Computed values

KCuO2 [#71], temperature: 300
functional: Boltzmann equation in r²SCAN+U
directionally averaged κL at 300 K (BTE, r2SCAN+U): 5.92 W/(m·K)
lowest directional κL at 300 K (r²SCAN+U): 2.07 W/(m·K)
lattice thermal conductivity anisotropy κ_max/κ_min at 300 K (r2SCAN+U): 6.1
r2SCAN+U average phonon linewidth-to-frequency ratio at 300 K: 2.6 %
wave-like tunneling fraction of the lattice thermal conductivity at 300 K from the Boltzmann transport equation with r2SCAN+U: 4.34 %

RbTlCu2O2 [#115], temperature: 300
functional: Boltzmann equation in r²SCAN+U
directionally averaged κL at 300 K (BTE, r2SCAN+U): 0.83 W/(m·K)
r2SCAN+U BTE phonon thermal conductivity κph in the direction of poorest heat conduction at 300 K: 0.77 W/(m·K)
ratio of maximum to minimum directional lattice thermal conductivity at 300 K from the Boltzmann transport equation with r2SCAN+U: 1.12
average phonon linewidth-to-frequency ratio at 300 K from the Boltzmann transport equation with r2SCAN+U: 5.26 %
wave-like tunneling fraction of the lattice thermal conductivity at 300 K from the Boltzmann transport equation with r2SCAN+U: 29.62 %